With r²SCAN, we obtain for iron at an interstitial site in ScAl₇N₈ in Cm (atomically ordered alloy) (remark: a lower state may be missing) a local magnetic moment on the Fe atom in charge state +1, within its PAW sphere of 2.72 μB, a local magnetic moment on the Fe atom in charge state 0, within its PAW sphere of 1.96 μB and a local magnetic moment on the Fe atom in charge state -1, within its PAW sphere of 1.32 μB.